| formula | space group | method | remark | mixing energy relative to CsBiN and CsSbN in the C2/m structure [meV atom⁻¹] |
|---|---|---|---|---|
| monoclinic BiCs4Sb3N4 | Cm, #8 | TM | doubtful: it includes the strain energy of another functional's geometry | -0.652 |